| compound | system | theory | remark | shortest Al-Ru distance from the solute [Å] | Bader charge of the Al solute [e] | Hirshfeld magnetic moment of the Al solute [μB] | Voronoi volume of the Al solute [Å³] |
|---|---|---|---|---|---|---|---|
| Al at the coincidence-lattice interface of Ru(0001) on Ti(0001) | most stable site, one solute atom per 1.01 nm², matched at 16:13 surface cells, rotated by 13.9°, Ti strained by 2.2% and 2.2% | r2SCAN | an idealized interface, with no sites tried inside the Ti | 2.61 | 2.03 | 0.00 | 13.9 |